HfPdAl in F-43m by optB88-vdW -> density of states within about 0.2 eV of the Fermi energy 1.791 states/eV per atom, ⟨v$_F$⟩ 1.494 10⁵ m/s